ferroelectric orthorhombic HfO₂, carbon-scandium pair (C_O–Sc_Hf), charge 0, spin 1/2, on the O site with 3 Hf at a mean 2.10 Å, about C1 symmetry, nucleus: O with 3 Hf at 2.04 to 2.12 Å, 2.65 Å from the atom with the most spin by r2SCAN on HSE06 geometries (remark: this charge is never the stable one; the electron may be partly the host's own) -> CQ(¹⁷O) 1.63 MHz, ∫(ρ↑ − ρ↓) dV over the atom's Voronoi cell 0.029 electrons
alpha-Al₂O₃ (No. 167), lanthanum-yttrium pair (La_Al–Y_Al), charge -1, spin 1/2, about C1 symmetry, nucleus: O with 3 Al at 1.78 to 1.97 Å and 1 La at 2.18 Å, 3.19 Å from the atom with the most spin by r2SCAN on HSE06 geometries -> CQ(¹⁷O) 3.61 MHz, ∫(ρ↑ − ρ↓) dV over the atom's Voronoi cell 0.104 electrons